Computed values

crystal	symmetry	theory	conduction-band-edge spin splitting calculated with HSE06 [meV]	HSE06 band gap including spin-orbit coupling [eV]	valence-band-edge spin splitting calculated with HSE06 [meV]	linear-in-k spin-splitting parameter of the valence band edge from HSE06 [eV Å]	HSE06 lowest direct band gap minus fundamental band gap, both including spin–orbit coupling [eV]	HSE06 VBM valley splitting [meV]
trigonal AlSiCN	P3m1	HSE06 with spin-orbit coupling	0.000	4.42	0.000	0.00	0.86	0.000